Simulation summary

Calculations on SnO2 (P42/mnm) with Mo on 2.08% of the Sn sites (5.7×10²⁰ cm⁻³) (periodic array of neutral dopants, at the undoped r2SCAN lattice, no spin-orbit coupling) with TASK on r²SCAN geometries (remark: not checked against measurements) yield a calculated mean energy of the second-lowest majority-spin Mo d level in the gap (above the valence band edge) of 2.53 eV, a calculated bottom of the second-lowest majority-spin Mo d level in the gap (above the valence band edge) of 2.53 eV, a calculated top of the second-lowest majority-spin Mo d level in the gap (above the valence band edge) of 2.54 eV, a filling of the second-lowest majority-spin Mo d level in the gap of 99 % and a share on Mo of the second-lowest majority-spin Mo d level in the gap of 72 %.